Calculated properties

Task: estimate the r2SCAN-D4//ωB97X-D3(BJ) result for the gas-phase dissociative ionization e⁻ + V(NMe2)2 → V(NMe2) + NMe2⁺ (rearranged) + 2 e⁻ (remark: not checked against measurements).
Answer: thermochemical threshold energy at 0 K 9.11 eV

Task: estimate the r2SCAN ΔSCF on r2SCAN+rVV10 geometries result for a Si atom (in SiH2; bonded to 2 H, and to 4 Cu of the surface) of reacted SiH2I2 (split into SiH2 (on Cu) and 2 × I (on Cu)) on bare Cu(100) slab (coverage 0.99 per nm²) (remark: not checked against measurements; other products may be lower).
Answer: core-level Si 2p3/2 binding-energy shift (relative to Si bonded to 2 H and 2 I in gaseous SiH2I2, after adding the adsorbate-free surface's work function) -4.39 eV, initial-state part of the Si 2p3/2 shift (relative to Si bonded to 2 H and 2 I in gaseous SiH2I2, after adding the adsorbate-free surface's work function) -1.23 eV and final-state (screening) part of the Si 2p3/2 shift (relative to Si bonded to 2 H and 2 I in gaseous SiH2I2, after adding the adsorbate-free surface's work function) -3.16 eV

Q: What does LAK on r2SCAN geometries give for a Ga atom (bonded to 4 O at 1.82 to 1.87 Å) (the higher in coupling of 2 such) in amorphous In-Ga-Zn oxide (In:Ga:Zn = 3:2:1) (defect-free, quenched sample 6) (remark: such values missed their lab check; a learned potential made the glass)?
A: The quadrupole coupling C_Q of ⁷¹Ga is 19.7 MHz.

Task: estimate the LDA result for an antiparallel bilayer of H-WTe2 on SnS2 in AbC AcA stacking (sites lettered from the bottom, anions in capitals, strained to a common lattice) (remark: not checked against measurements).
Answer: valence band maximum relative to the vacuum above -5.090 eV and conduction band minimum relative to the vacuum above -4.830 eV

Q: What does HISS give for Sn_In with added F near the a-HfO₂/a-In₂O₃ interface (6.6 Å into the amorphous In2O3 from interface 1) (remark: one site in one model; includes a wider rearrangement of the stack; not checked against measurements)?
A: The binding energy (positive if bound) relative to a free F atom (Fermi level at the CBM of amorphous In2O3) is 3.27 eV.

Task: estimate the r2SCAN result for a vacancy–nitrogen defect pair (V_{Al}–Nᵢ) in monoclinic AlCu in C2/m (vacancy on the 4i Al site whose nearest neighbor is Cu at 2.43 Å, cell with β = 125°) (remark: probably only metastable against splitting into two defects).
Answer: relaxation volume (240-site supercell) 1.9 Å³, distance from the defect atom to the nearest Al atom 1.93 Å, distance from the N defect atom to the center of the vacant site 1.95 Å and Bader charge of the N defect atom -2.43 e

Q: What does r2SCAN+rVV10//rev-vdW-DF2 give for Rh(CH₂CHCH₂)(CH₂CHCH) on the Al-precovered (11.9 atoms nm⁻²), Al/Rh-terminated RhAl(110) surface (1.01 nm² cell) (remark: the same calculation in rev-vdW-DF2 missed its lab check on clean surfaces)?
A: The formation energy (against Rh(s), CH4(g) and H2(g)) is 5.23 eV and the change in adsorption energy from the clean surface (positive if weaker) is -0.27 eV.

Task: estimate the r2SCAN result for substitutional iron on the titanium site (Fe_{Ti}) in anatase (TiO₂) (net spin 5 μB at charge -1 and 4 μB at charge -2) (remark: one charge would lose its carrier to a band; depends on the cell's size; this method missed its lab check).
Answer: transition level above valence band (-1/-2) 2.72 eV and transition level below conduction band (-1/-2) -0.19 eV

Task: estimate the r2SCAN+rVV10 result for a lone Ag adatom on a coherently strained 2 ML Ag overlayer on Ru(0001) (remark: the added element's arrangement is assumed).
Answer: distance to the nearest Ag atom (at the easiest hop's saddle) 2.71 Å, height above the clean surface's outermost atom (at the easiest hop's saddle) 2.16 Å, Bader charge (at the easiest hop's saddle) 0.07 e and magnitude of its Hirshfeld spin moment (at the easiest hop's saddle) 0.00 μB

Q: What does HSE06 on r2SCAN+rVV10 geometries give for rock salt ZnO with S on 2.08% of the anion sites (stress-free, Zn48O47S cell) (remark: not checked against measurements)?
A: The highest filled level relative to the wurtzite phase's (aligned at the anions) is 0.13 eV and the lowest empty level relative to the wurtzite phase's (aligned at the anions) is 0.23 eV.

Task: estimate the rev-vdW-DF2 result for one Ag-for-Al substitution 2.9 Å deep in NiAl(100) with Al termination (remark: this method missed its lab check on pure metals; the clean slab may be magnetic).
Answer: substitution energy (Ag taken from solid Ag, Al returned to solid Al) 1.27 eV

Q: What does HSE06 give for a Si dangling bond (backed by three O) near the interface of SiO2 on Si(111) (model 2) (1.2 Å into the amorphous SiO2 from interface 1, total charge 0, reaction: Si• + H2 → Si-H + H) (remark: one path at one site in one model; this method missed its lab check)?
A: The forward barrier is 0.44 eV, the reverse barrier is 0.15 eV and the reaction energy (final less initial state) is 0.29 eV.

Task: estimate the r2SCAN result for interstitial titanium diffusion in hexagonal HfB₂ in P6/mmm.
Answer: magnetic moment of Ti (in the lowest state) 0 μB, relaxation volume (in the lowest state) 29.8 Å³ and shortest Ti-B distance (in the lowest state) 1.99 Å

Task: estimate the HSE06 on r2SCAN geometries result for an O atom (bonded to 4 In; 3.08 Å from the defect) at interstitial H (charge +1; as a hydroxyl; nearest metals In at 2.3 Å, In at 2.5 Å, In at 2.8 Å, In at 2.8 Å and In at 2.8 Å) in amorphous In-Ga oxide (In:Ga = 2:1) (remark: such values missed their lab check; a learned potential made the glass).
Answer: quadrupole coupling C_Q of ¹⁷O 1.48 MHz

Q: What does harmonic transition-state theory on RPBE//rev-vdW-DF2 give for the reaction Ir(CH2CHCHCH2)(Cp)* → Ir(cyclo[CCHCHCHCH])(CH2CHCHCH2)* + H* on Ir(111) precovered with 5.6 CO per nm² (1.61 nm² cell) (remark: the barrier may be too low, as DFT didn't follow the whole path; any barrier to entering the layer is left out; may be too fast, as any rise to the separated fragments isn't counted)?
A: The log10 of the reaction probability per collision from the gas (300 °C, if the layer doesn't block it) is -14.8.

Task: estimate the HSE06 result for W on Hf's site in HfZrO4 in Pc (polar orthorhombic phase, Hf and Zr in alternate (001) planes, charge -1, spin 3/2, about C1 symmetry, nucleus: Hf with 7 O at 2.04 to 2.24 Å, 3.42 Å from the atom with the most spin) (remark: hardly checked against measurements for such a metal; the isotropic part lacks core polarization).
Answer: principal ¹⁷⁷Hf hyperfine value (smallest in size) 3.95 MHz, principal ¹⁷⁷Hf hyperfine value (middle in size) 4.20 MHz and principal ¹⁷⁷Hf hyperfine value (largest in size) 4.65 MHz

Q: What does HSE06 on r2SCAN geometries give for a Ga atom (bonded to 4 O; 3.95 Å from the defect) at an O vacancy (charge 0; the missing O was bonded to 2 In, 1 Ga and 1 Zn; nearest metals Zn at 1.7 Å, Ga at 2.0 Å, In at 2.4 Å, In at 2.6 Å and Ga at 3.2 Å) in a-In–Ga–Zn–O with cation ratio In:Ga:Zn = 4:1:1 (remark: such values missed their lab check; a learned potential made the glass)?
A: The quadrupole coupling C_Q of ⁷¹Ga is 9.2 MHz.

Q: What does r2SCAN give for an O atom (bonded to 3 Ga and 1 Zn; 2.92 Å from the defect) at an O vacancy (charge 0; the missing O was bonded to 1 Ga and 3 Zn; nearest metals Zn at 1.2 Å, Ga at 1.4 Å, Zn at 3.0 Å, Zn at 3.2 Å and Ga at 3.2 Å) in amorphous In-Ga-Zn oxide (In:Ga:Zn = 1:3:2) (remark: not checked against measurements; a learned potential made the glass; includes a lasting rearrangement of the glass; with the core hole its sign may differ)?
A: The initial-state O 1s binding-energy shift (relative to its element's mean in the defect-free film) is 0.15 eV and the initial-state O 1s binding-energy shift (relative to the same atom without the defect) is -0.12 eV.

Task: estimate the HISS + one-dimensional multiphonon theory with HSE06 coupling result for the scandium vacancy (V_{Sc}) in cubic Sc₂O₃ in Ia3̄ (on the Sc site with 6 O neighbours at a mean 2.12 Å, net spin 0 μB at charge -1 and 1 μB at charge -2, in a metastable form at charge -2) (remark: one charge is never the lowest (negative U); a lower electronic state was found; the carrier changes its orbital on the way; one vibration describes it poorly; other routes probably dominate; such values missed their lab check badly, and real capture can be far faster).
Answer: direct multiphonon capture cross-section at 300 K (hole capture at charge -2) 8e-21 cm²

Task: estimate the r2SCAN+rVV10 result for m-phase ZrO₂ with P21/c symmetry (clamped to the polar phase's (101) plane at -2% biaxial strain, in its own lowest orientation) (remark: the monoclinic phase is strongly distorted).
Answer: mean Bader charge of O -1.34 e

Task: estimate the optB88-vdW//rev-vdW-DF2 result for the reaction CO* → C* + O* on Ru/Si-terminated CsCl-type RuSi(110) precovered with 14.4 Si per nm² (0.97 nm² cell) (remark: not checked against measurements; an adsorbed state may be short-lived; the surface itself rearranges).
Answer: reaction energy (each species adsorbed separately) -2.27 eV

Task: estimate the RPBE//rev-vdW-DF2 result for the reaction Co(iPr-amd)2* → Co(CH3CH(CH3)NC(CH2)NCH(CH3)CH3)(iPr-amd)* + H* on Si-terminated CoSi2(111) precovered with 4.0 CH3 per nm² (1.49 nm² cell, iPr-amd: N,N'-diisopropylacetamidinate) (remark: may be bound too weakly, as this method favours another spin).
Answer: energy of the transition state relative to the gas-phase reactant 2.87 eV

Q: What does r2SCAN with a full core hole give for an O atom (neighbours Ga at 1.85 Å (which has 4 O), Ga at 1.87 Å (5 O), Zn at 2.00 Å (4 O), Ga at 2.14 Å (5 O)) in a-In–Ga–Zn–O with cation ratio In:Ga:Zn = 1:2:1 (defect-free, quenched sample 7, 1 eV broadening, energy scale calibrated to ZnO's measured peak) (remark: not checked against measurements; a learned potential made the glass)?
A: The peak cross-section of the O K-edge absorption (1st of 3 peaks) is 1.13 Mb, the peak cross-section of the O K-edge absorption (2nd of 3 peaks) is 1.04 Mb and the peak cross-section of the O K-edge absorption (3rd of 3 peaks) is 0.49 Mb.

Task: estimate the transition-state theory with Eckart tunneling on ωB97M-V//ωB97X-D3(BJ) (ωB97X-V for some structures) result for the gas-phase oxidative addition Ru(PhEt) + HF → RuH(PhEt)F (PhEt: ethylbenzene) (remark: this method missed its lab check on rates; needs a change of spin, so may be far slower; may be far slower at low pressure; a path in another spin may be far faster).
Answer: log10 of the rate constant in cm³ molecule⁻¹ s⁻¹ (100 °C, triplet path, high-pressure limit) -16.9, log10 of the rate constant in cm³ molecule⁻¹ s⁻¹ (200 °C, triplet path, high-pressure limit) -16.0, log10 of the rate constant in cm³ molecule⁻¹ s⁻¹ (300 °C, triplet path, high-pressure limit) -15.3 and log10 of the rate constant in cm³ molecule⁻¹ s⁻¹ (400 °C, triplet path, high-pressure limit) -14.8

Q: What does ωB97M-V//ωB97X-D3(BJ) give for the gas-phase dissociation Ti(OMe)3(OSiMe3)⁺ → Ti(OMe)2(OSiMe3) + OCH3⁺ (rearranged) (remark: not checked against measurements)?
A: The dissociation energy at 0 K is 2.35 eV.

Q: What does binary-encounter-Bethe (BEB) theory on G0W0 levels//ωB97X-D3(BJ) give for gaseous GaFBr (name: bromofluorogallium) (remark: not checked against measurements)?
A: The total electron-impact ionization cross section at 10 eV is 0.0355 Å², the total electron-impact ionization cross section at 12 eV is 0.344 Å², the total electron-impact ionization cross section at 15 eV is 1.42 Å², the total electron-impact ionization cross section at 20 eV is 3.30 Å², the total electron-impact ionization cross section at 30 eV is 5.68 Å² and the total electron-impact ionization cross section at 50 eV is 7.66 Å².

Q: What does rev-vdW-DF2 on r2SCAN+rVV10 geometries give for the reaction Si-C + H2S → Si-SH + H-C of one molecule with one Si-C bond in organosilicate glass (SiCOH) with CH2 as a quarter of its bridges (modelled as Si32C16O48H32) (at one 1.85 Å bond picked as typical, with the attacked Si bonded to 2 O and 2 C, and the leaving C to 2 H and 2 Si at angles of 110°, 110° and 111° to the bond) (remark: the same calculation in r2SCAN+rVV10 missed its lab check on reaction energies; the glass is a bond-switching model)?
A: The reaction energy (from the free gas and the empty glass, negative if favourable) is 0.57 eV.

Task: estimate the r2SCAN result for a Si dangling-bond defect (nearest neighbors: two O, one Si) near the Si₀.₇₅Ge₀.₂₅(110)/SiO₂ interface with the Si₀.₇₅Ge₀.₂₅ epitaxially strained to Si (1.4 Å into the amorphous SiO2 from interface 1, total charge 0, reaction: Si-H + NH3 → Si-NH2 + H2) (remark: one path at one site in one model; an end point may not be fully relaxed; more than one step, with one saddle converged; only H's modes are counted, with one too many at the saddle; not checked against measurements).
Answer: zero-point correction to the forward barrier (with hydrogen) -0.127 eV, zero-point correction to the forward barrier (with deuterium) -0.090 eV, zero-point correction to the reverse barrier (with hydrogen) 0.030 eV, zero-point correction to the reverse barrier (with deuterium) 0.021 eV, zero-point correction to the reaction energy (with hydrogen) -0.157 eV and zero-point correction to the reaction energy (with deuterium) -0.111 eV

Task: estimate the rev-vdW-DF2 result for the reaction 1/2 [Cu(Me-amd)]2(g) + 7/6 [AlCl3]2(g) + 7/2 H2(g) → CuAl2(s) + 1/3 AlH2(Me-amd)(g) + 2/3 CH3CHNCH3(g) + 2/3 HCN(g) + 7 HCl(g) (Me-amd: N,N'-dimethylacetamidinate) (remark: this method missed its lab check, putting depositions too far uphill).
Answer: electronic reaction energy 8.55 eV, reaction free energy with each gas at 1 bar (200 °C) 5.67 eV, reaction free energy with each gas at 1 bar (300 °C) 5.11 eV and reaction free energy with each gas at 1 bar (400 °C) 4.56 eV

Q: What does r2SCAN+rVV10 give for the etch step (*Si)2(*SiF)GeF + F(g) → (*Si)(*SiF)GeF2 + *Si• (F• breaking the Ge-Si back bond, from the Ge side; Ge in place of the reacting Si atom) on Si(100)-(2×1) passivated with one F per dimer atom (two per dimer) (1.18 nm² cell) (remark: its electronic state is in doubt)?
A: The length of the new Ge-F bond in the product is 1.77 Å.

Q: What does PBEsol ΔSCF on r2SCAN+rVV10 geometries give for a Sb atom (in C6H18ClGaSbSi2; bonded to Ga and 2 Si) of the adsorbed product of the step O-GaCl2* + Sb(SiMe3)3 → O-GaCl(Sb(SiMe3)2)* + SiMe3Cl (earlier: GaCl3 monomer binds at O-H and loses Cl as HCl) on (101) surface of α-cristobalite SiO₂ with a single-silanol density of 4.9 nm⁻² (coverage 0.61 per nm²) (remark: its lab check passed, but had no case like this; its calibration, in a metal, may not carry over; the product may have lower forms; less sure, as electrons probably drifted into a level that the hole pulls down)?
A: The core-level Sb 3d5/2 binding energy (from the vacuum level of the adsorbate-free surface, calibrated to one measured line) is 533.44 eV.

Q: What does r2SCAN+rVV10 give for the reaction Se-Se + HBr → Se-Br + H-Se of one molecule with one Se-Se bond in a-GeSe₂ (at one 2.34 Å bond picked as typical, with the attacked Se bonded to 1 Se and 1 Ge, and the leaving Se to 1 Se and 1 Ge at an angle of 102° to the bond, at the transition state) (remark: a learned potential made the glass; the highest of 2 saddles; the attacked bond doesn't fully break)?
A: The Bader charge of the attacked Se is -0.20 e, the Bader charge of the leaving Se is 0.20 e, the Bader charge of the molecule's Br is -0.53 e and the Bader charge of the transferred H is 0.06 e.